Calculated properties

We ran r²SCAN+rVV10 on ScZr2Co in Pnma and found that its density of states N(E) averaged over approximately E<sub>F</sub> ± 0.4 eV is 1.029 states/eV per atom.

We ran rVV10 on GaGeSe in R-3m (remark: without LO-TO splitting) and found that its highest Γ-point phonon frequency is 285 cm⁻¹.

When Ni<sub>3</sub>AuSn<sub>2</sub>Sb in P1, triclinic is calculated with BLYP, the density of states N(E) averaged over approximately E<sub>F</sub> ± 0.4 eV is 0.485 states/eV per atom.

We ran PBEsol on the (110) surface of TiNi4 in I4/m (11.9 Å film) and found that its work function Φ is 4.6 eV.

We ran r²SCAN+rVV10 on FeNb<sub>2</sub>Te<sub>3</sub>S<sub>3</sub> in Cm, monoclinic and found that its density of states N(E) averaged over approximately E<sub>F</sub> ± 0.4 eV is 0.314 states/eV per atom, its spin polarisation of the electronic states near the Fermi level is -4.60 % and its largest local spin magnetic moment μ<sub>spin</sub> is 2.674 μ_B.

When substitutional B on the N site (B<sub>N</sub>) (next to 3 Hf and 3 Zr) in ordered Hf<sub>0.375</sub>Zr<sub>0.5</sub>Ti<sub>0.125</sub>N in R-3m, rhombohedral (1 in 16) is calculated with r²SCAN (remark: doubtful), the energy of substitution is 2.4 eV.

We ran r²SCAN+SOC on the (0001) surface of Mg2ScPd2 in P-3m1 (11.0 Å film) and found that its work function Φ is 3.4 eV.

We ran N12-SX on substitutional Au on the Mo site (Au<sub>Mo</sub>) in dimolybdenum carbide in P-31m, trigonal (16.7% Au) and found that its density of states N(E) averaged over approximately E<sub>F</sub> ± 0.4 eV is 0.348 states/eV per atom.

We ran SOGGA11-X on a neutral Kr interstitial in Cs2PdTeO6 in P-3m1 (30-atom cell) and found that its calculated width of the largest electronic gap close to E<sub>F</sub> is 5.726 eV and its calculated energy gap between occupied and unoccupied states is 5.726 eV.

We ran HSEsol+SOC on Ir<sub>2</sub>Pt(100) surface in I4/mmm, tetragonal (9.6 Å film) (remark: doubtful: it includes the strain energy of another functional's geometry) and found that its surface energy per unit area is 3.1 J m-2.

When RaSrBr<sub>4</sub> in R-3m, rhombohedral is calculated with HSE06, the calculated width of the largest electronic gap close to E<sub>F</sub> is 5.262 eV and the calculated energy gap between occupied and unoccupied states is 5.262 eV.

When Cu substituting for Pt (site 1 of 4) in RuRh4Pt7 in P-3m1 (3.57% Cu) is calculated with PBEsol, the density of states N(E) averaged over approximately E<sub>F</sub> ± 0.4 eV is 1.459 states/eV per atom.